Computed values

Formula, Space group, System, Method, Remark, Result
K2NiF4-type distrontium ruthenate, -, "(001) surface, outermost layer O, subsurface Sr", DFT-r2SCAN, -, outward relaxation of surface O atoms relative to the slab center -0.01 Å
kyanite-type Al2GeO5, "P-1, No. 2", "native aluminum interstitial (Al_i), in the growth that favours it most", r2SCAN with HSE06 band edges, further charges may be stable, defect formation energy at the valence band maximum (q = +3) -5.20 eV; defect formation energy at the valence band maximum (q = +2) -2.52 eV; defect formation energy at the valence band maximum (q = +1) 1.21 eV; defect formation energy at the valence band maximum (q = 0) 7.17 eV
sulvanite-type copper vanadium telluride, -, "(111) surface, outermost layer 3 Cu, subsurface 4 Te, from the bulk band edges", r2SCAN+rVV10, -, EA 4.79 eV
Co0.5Rh0.5Ga, "Pm-3m, No. 221", randomly substituted solid solution, DFT-r2SCAN, -, atomic volume 12.7 Å³ per atom
(O2)PdF5, P1, "(011) surface, ending in F over F and O2PdF", r2SCAN+rVV10, "The work function lies outside the usual range, so it may be wrong", average surface energy 0.17 J m⁻²; mean surface stress (fxx + fyy)/2 (tension positive) -0.1 N/m
PdSe2O5, "C2/c, No. 15", "(310) surface, outermost layer Se (out of SeO2), subsurface 2 O, O, 2 O (out of SeO2) and Pd2Se2, from the bulk band edges", DFT-HSE06, -, EA 3.53 eV
Ba2Mg3In5, "P-4m2, No. 115", "(001) surface, outermost layer In, subsurface 2 Mg", DFT-r2SCAN, -, vacuum work function 4.06 eV
BaVO3Cl, "Pnma, No. 62", "(100) surface, outermost layer Ba, subsurface O, from the bulk band edges", DFT-r2SCAN, -, ionization potential 5.50 eV
15R-zinc sulphide, -, "substitutional phosphorus impurity at the sulfur site (P_S), site 3a at 0 0 0.32, in the growth that favours it most", r2SCAN with HSE06 band edges, further charges may be stable, E_form (EF at midgap) 0.59 eV
ordered CuAlTe1.5Se0.5, "C2, No. 5", "(110) surface, outermost layer Te, subsurface Al, from the bulk band edges", DFT-HSE06, -, EA 3.58 eV
Ni2Te3O8, "C2/c, No. 15", "(110) surface, outermost layer O, subsurface Ni", r2SCAN+U, -, theoretical Eg(surface) 3.17 eV
Cs2Ac2ZrSe6, "C2/m, No. 12", cesium vacancy (V_Cs), r2SCAN+rVV10 with HSE06 band edges, further charges may be stable, "ZPL (e⁻ capture at q = 0) 2.15 eV; Franck–Condon shift for electron capture at charge 0 0.88 eV; mean energy of the phonons coupled to electron capture by a center of charge 0 17 meV; Huang–Rhys factor S (lower bound, electron capture, q = 0) 52.5; classical electron capture barrier for charge state 0 0.46 eV; peak emission energy Eem for electron capture at charge 0 (if radiative) 1.27 eV"